Simulation summary

With BLYP, we obtain for intermetallic Ru₂NiCuAl₄ (#47) a computed band gap of 0.00 eV.
Calculations on intermetallic HfCu₃ (#59) with HISS yield a computed band gap of 0.00 eV.